Simulation summary

We ran r2SCAN on GaWO4F [C2/c] and found that its net spin moment is 0.0 μB/atom.
We ran r2SCAN on Co2V2O7 [P21/c] and found that its calculated band-gap energy is 1.3 eV.
We ran r2SCAN on Hf2Pt2Cu2InAl [P-4m2] and found that its ΔEf is -0.7 eV atom⁻¹.
When NaBaSb [P-62m] is calculated with r2SCAN, the ρ_calc is 4.39 g/cc, the energy relative to competing phases is -76 meV per atom and the E_coh per atom is 2.96 eV atom⁻¹.
We ran r²SCAN+rVV10 on Sn2WO5 [P2_1/c] and found that its shear modulus μ is 18 GPa and its Young's modulus is 45 GPa.
When ZrGeSi [Cmcm] is calculated with r2SCAN, the shear modulus μ is 89 GPa and the Young's modulus is 214 GPa.
We ran r2SCAN on the (20-21) surface of W2Mo2C3 [P63/mmc] and found that its surface energy per unit area is 3.3 J/m².
When Pb(CO3)2 [Pa-3] is calculated with r2SCAN, the net spin moment is 0.0 μB/atom.
When Cd3(OH)2Br2Cl2 [R-3m] is calculated with HSE06+D3, the calculated lowest direct bandgap is 2.28 eV and the ρ_calc is 4.84 g/cc.
We ran r2SCAN on L12 ScIr3 [Pm-3m] and found that its mean formation energy of a set of vacancies is 2.01 eV.
We ran r2SCAN on RhTc2O6 [P-31m] and found that its atomic volume is 10 Å^3/atom.
When Y5ZnSn3 [P6_3/mcm] is calculated with r2SCAN, the shear modulus μ is 42 GPa and the Young's modulus is 104 GPa.
We ran r2SCAN on the (100) surface of ZrTaC2 [I4_1/amd] and found that its work function is 3.2 eV.
When TiTaB2 [Cmcm] is calculated with r2SCAN, the ρ_calc is 9.59 g/cc, the energy relative to competing phases is 23 meV per atom, the E_coh per atom is 7.14 eV atom⁻¹ and the total DOS at the Fermi energy is 0.31 per eV per atom.
When the (20-1) surface of Rh2IrS4 [C2/m] is calculated with the study of adsorption in HSE06 (starting from r²SCAN+rVV10's structures), the ΔE_H* (HSE06) is 0.08 eV, the ΔE_S* (HSE06) is 0.94 eV and the hydrogen adsorption energy minus sulfur adsorption energy with the HSE06 hybrid functional is -0.86 eV.
We ran r²SCAN+rVV10 on RbAlSi [P4/nmm] and found that its mean surface energy of the equilibrium morphology is 0.28 J/m², its dominant facet family's share of the equilibrium crystal shape (ECS) area is 67 %, its equilibrium morphology flatness is 3.86, its equilibrium crystal shape (ECS) elongation is 1, its sphericity of the Wulff shape is 0.67 and its 5 nm particle formation energy is -0.040 eV atom⁻¹.
We ran r²SCAN+rVV10 on the (0001) surface of Sc7Sn2N6 [P6_3/mmc] and found that its work function is 5.0 eV.
We ran r2SCAN on Pt14ZnGe [R3m] and found that its bulk modulus B0 is 252 GPa.
We ran r2SCAN on TiInB [P-6m2] and found that its atomic volume is 15 Å^3/atom.
When the (11-1) surface of K3InO3 [C2/m] is calculated with r2SCAN (remark: on (11−1), next to K and O), the EFS(H2 dissociation, adjacent fragments, r²SCAN) is -0.64 eV.
We ran HSE06 on MgTi4(PO4)6 [R-3] and found that its calculated band-gap energy is 4.4 eV.
We ran r²SCAN+rVV10 on TaReO6 [P4/n] and found that its ΔEf is -2.3 eV atom⁻¹.
We ran r2SCAN on MoAlSi [Fdd2] and found that its shear modulus μ is 126 GPa and its Young's modulus is 310 GPa.
We ran r²SCANh on Zr2SiN4 [Fd-3m] and found that its ρ_calc is 5.39 g/cc and its energy relative to competing phases is 327 meV per atom.